Formula	Case	Functional	Remark	Dissociation energy at 0 K [eV]
breakup of the free AlCl2(NC4H8)⁻ ion into separated AlCl2 and NC4H8⁻ fragments	ligand: pyrrolidino	ωB97M-V//ωB97X-D3(BJ)	not checked against measurements	4.11
gas-phase dissociation GeMe3(NHtBu)⁺ → GeMe3⁺ + NHtBu	-	ωB97M-V//ωB97X-D3(BJ)	not checked against measurements	2.23
gas-phase dissociation Hnacnac⁺ → CH3NHC(CH2)CHC(CH3)NCH3 + H⁺	parent molecule: N,N'-dimethyl-2,4-pentanediimine (enamine)	ωB97M-V//ωB97X-D3(BJ)	not checked against measurements	10.33
gas-phase dissociation GeMe3(NCO)⁻ → GeMe3⁻ + NCO	-	ωB97M-V//ωB97X-D3(BJ)	not checked against measurements; the ion is at best metastable; a dipole-bound anion wouldn't show in this basis	2.56
gas-phase dissociation Hf(NMe2)(OEt)⁺ → Hf(OEt)⁺ + NMe2	-	ωB97M-V//ωB97X-D3(BJ)	not checked against measurements	3.86
gas-phase dissociation TeH(OSiMe3)⁻ → TeH⁻ + OSiMe3	-	ωB97M-V//ωB97X-D3(BJ)	not checked against measurements	1.68
the gas-phase dissociation RhOCl⁺ → RhO⁺ + Cl	-	ωB97M-V//ωB97X-D3(BJ)	not checked against measurements; a ground state's spin is unsure	1.79
the gas-phase dissociation SiMe(NH2)3⁺ → SiMe(NH2)2⁺ + NH2	-	ωB97M-V//ωB97X-D3(BJ)	not checked against measurements	1.64
splitting of a free, rearranged BOCl2⁺ ion into neutral BOCl and a singly charged chlorine cation	-	ωB97M-V//ωB97X-D3(BJ)	not checked against measurements	3.59
the gas-phase dissociation CoCl2(py)⁺ → CoCl(py)⁺ + Cl	py: pyridine	ωB97M-V//ωB97X-D3(BJ)	not checked against measurements	1.76
gas-phase dissociation ZrCl(NMe2)2⁻ → ZrCl(NMe2) + NMe2⁻	-	ωB97M-V//ωB97X-D3(BJ)	not checked against measurements; a ground state's spin is unsure	3.97
the gas-phase dissociation COBr⁻ (in loosely held pieces) → CBr + O⁻	-	ωB97M-V//ωB97X-D3(BJ)	not checked against measurements	9.70